Computed values

compound & system & theory & remark & energy referenced to the polar Pca21 film [meV per formula unit] \\
\hline
tetragonal P42/nmc ZrO2 & +2% biaxial strain relative to the polar phase's (101) plane, lowest-energy orientation for this phase & r2SCAN+rVV10 & this method missed its lab check & 16.8 \\
polar o-Hf0.5Zr0.5O2 with 6.25% of the cations replaced by Sr and 3.12% of the O sites left vacant as compensation & film constrained in plane to the (001) net of the polar phase, biaxially strained by +2%, own lowest-energy orientation, alloy modeled by one Hf15Zr15Sr2O62 SQS & DFT-LDA & not checked against measurements & -17.8 \\
monoclinic HfO2 (P21/c) with uncompensated O vacancies on 1.56% of O sites & epitaxially constrained to the polar phase's 0% biaxially strained (001) plane, in its own most stable orientation, Hf32O63 cell & r2SCAN meta-GGA & not checked against measurements & -48.3 \\
antipolar orthorhombic (Pbca) Hf0.5Zr0.5O2 with Sr on 3.12% of the cation sites and compensating vacancies on 1.56% of the O sites & clamped to the polar phase's (001) plane at +1% biaxial strain, in its own lowest orientation, one quasi-random Zr16Hf15SrO63 cell & HSE06 on r2SCAN+rVV10 geometries & not checked against measurements & -13.6 \\